Simulation summary

Crystal	Space group	System	Theory	Remark	Result
CuNiF8	C2/m, No. 12	-	r2SCAN	the magnetic order is undecided	magnetic moment per atom 0.1 μB/atom
ZrV2O5	C2/c, No. 15	-	r2SCAN+U	-	density ρ 5.10 g/cm^3; E_compound − E_competing phases 61 meV atom⁻¹
Sc4CoRu7Sb4	P-43m, No. 215	-	r2SCAN	the magnetic order is undecided	magnetic moment per atom 0.1 μB/atom
BaCoPtO4	R3, No. 146	-	r2SCAN+U	-	formation energy -1.6 eV/atom
Zr2OSe3	P-3m1, No. 164	-	r2SCAN+rVV10	-	magnetic moment per atom 0.0 μB/atom
BiNi2ScO6	R3, No. 146	-	r2SCAN+U	-	mean atomic volume 11 Å³/atom
Ta3Mn3C	P4/mmm	j: 0.57, double counting: fixed, bands: pbesol, kelvin: 600	PBEsol+DMFT at 600 K with J = 0.57 eV and a fixed double counting	-	proportion of states on the magnetic ions at the poorer edge of the DMFT band gap, defined as 0 if the gap is absent or set by a broad band 0.00 %
ZrAu2AsP	Pmmn, No. 59	-	r2SCAN+rVV10	-	density ρ 11.10 g/cm^3; E_compound − E_competing phases 40 meV atom⁻¹; energy of cohesion 4.64 eV/atom; D(EF) 0.30 per eV per atom
B5C36N5	P1, No. 1	-	r2SCAN	-	formation energy -0.3 eV/atom
Ti5Cr4	P-3m1, No. 164	-	r2SCAN	-	magnetic moment per atom 0.0 μB/atom
LaAgRuO4	P4/mmm, No. 123	-	r2SCAN	-	magnetic moment per atom 0.0 μB/atom
Cu3O2(BO3)	P2_1/c, No. 14	-	r2SCAN+U	-	density ρ 5.19 g/cm^3; E_compound − E_competing phases 46 meV atom⁻¹
Mn2RhH4Br	P-4m2, No. 115	-	r2SCAN+rVV10	-	formation energy -0.2 eV/atom
Ge2IrO6	C2/c	-	r2SCAN	-	mean atomic volume 12 Å³/atom
InTiF4	C2/c	-	r2SCAN+U	the magnetic order is undecided	maximum on-site magnetic moment 0.72 μ_B; saturation magnetic polarisation Js 0.13 T; magnetic energy difference ΔE = E_other − EFM (lowest-energy other order) 0.0 meV per magnetic atom
SnGeO	Ama2, No. 40	-	r2SCAN+rVV10	-	mean atomic volume 19 Å³/atom
BiSbF	P2_1/m, No. 11	-	r2SCAN+rVV10	-	magnetic moment per atom 0.0 μB/atom
BaCr5Fe3	P-3m1, No. 164	-	r2SCAN	-	mean atomic volume 17 Å³/atom
SnSe5	C2/m, No. 12	-	AFQMC on cohesion (against r2SCAN+rVV10)	-	AFQMC correction to E_coh -0.14 eV/atom
TiGe3	I4/mmm	-	r2SCAN	-	formation energy -0.1 eV/atom
Ni2TaSi	Pmn2_1, No. 31	-	r2SCAN	-	computed Eg 0.0 eV
Li2CoN	P-3m1, No. 164	j: 0.45, double counting: fixed, bands: r2scan, kelvin: 600	r2SCAN+DMFT at 600 K with J = 0.45 eV and a fixed double counting	-	proportion of states on the magnetic ions at the poorer edge of the DMFT band gap, defined as 0 if the gap is absent or set by a broad band 0.00 %
Au2MoO4(CO2)	I-42m, No. 121	-	r2SCAN+rVV10	-	formation energy -1.1 eV/atom
RbBaNiIrO6	R-3m	-	HSE06	-	computed Eg 1.9 eV